DFT results

Compound  Space group  Functional  Result
Ca5Pb9MnSi9O33  P-6  r2SCAN+U  manganese site moment 4.32 Bohr magnetons
Sc12Pt6In  Im-3, no. 204  r2SCAN meta-GGA  scandium site moment 0.05 Bohr magnetons
Ti3Co2Ga  P4/mmm, no. 123  r2SCAN meta-GGA  cobalt site moment 1.52 Bohr magnetons
TiMnCoGa  F-43m, no. 216  r2SCAN meta-GGA  titanium site moment -0.54 Bohr magnetons; manganese site moment 3.56 Bohr magnetons; cobalt site moment 1.60 Bohr magnetons
RbCaCrO4  P2_1/m, no. 11  r2SCAN+U  chromium site moment 0.76 Bohr magnetons
CsScVBr6  P312, no. 149  r2SCAN+U+rVV10  vanadium site moment 2.58 Bohr magnetons
Ni2VGa  P4/mmm, no. 123  r2SCAN meta-GGA  nickel site moment 0.44 Bohr magnetons; vanadium site moment 1.22 Bohr magnetons
Hf2Fe2In  Cmmm, no. 65  r2SCAN meta-GGA  hafnium site moment -0.23 Bohr magnetons; iron site moment 2.14 Bohr magnetons
Cu6OF11  P1, no. 1  r2SCAN meta-GGA  oxygen site moment 0.30 Bohr magnetons
CaCoH4  Cmcm  r2SCAN meta-GGA  cobalt site moment 0.83 Bohr magnetons
Hf2Mn  Cmcm, no. 63  r2SCAN meta-GGA  manganese site moment 3.74 Bohr magnetons
Na2CaNpCl8  P2/m, no. 10  r2SCAN+U  neptunium site moment 2.87 Bohr magnetons